First-principles data

Task: estimate the DFT-HSE06 result for a zinc substitutional on zirconium in HfO<sub>4</sub>Zr (P2<sub>1</sub>) (an ordered alloy).
Answer: distance from the Zn atom to its nearest neighbour, O (charge 0) 1.94 Å, displacement of the Zn atom from the lattice site (charge 0) 0.33 Å, distance from the Zn atom to its nearest neighbour, O (charge -2) 2.00 Å and displacement of the Zn atom from the lattice site (charge -2) 0.21 Å

Task: estimate the DFT-HSE06 result for a zinc substitutional on zirconium in ferroelectric orthorhombic O<sub>2</sub>Zr.
Answer: distance from the Zn atom to its nearest neighbour, O (charge +2) 1.96 Å, displacement of the Zn atom from the lattice site (charge +2) 0.42 Å, distance from the Zn atom to its nearest neighbour, O (charge 0) 1.94 Å, displacement of the Zn atom from the lattice site (charge 0) 0.33 Å, distance from the Zn atom to its nearest neighbour, O (charge -2) 2.01 Å and displacement of the Zn atom from the lattice site (charge -2) 0.22 Å